At the r²SCAN+rVV10 level, the (211) face of Os3Ge3As4 (space group Im-3m) shows a work function of 4.79 eV.
According to hybrid DFT (HSE06), B3SeS2 (space group C2/m) has a magnetic moment of 0.00 Bohr magnetons per atom.
According to r²SCAN+rVV10, Sr3Rh3Zn (space group Cmcm) has a shear modulus of 28 GPa and an elastic modulus (E) of 74 GPa.
According to HSE06+D3, CaIn2Se4 (space group Pnma) has a calculated band-gap energy of 1.63 eV.